Computed values

When cubic TaIrAgAl in F$\bar{4}$3m is calculated with DFT (r2SCAN), the formation energy per atom is -0.3 eV/atom.
We ran DFT (PBEsol) on hexagonal BaAuSn in P6$_{3}$/mmc and found that its formation energy per atom is -0.7 eV/atom.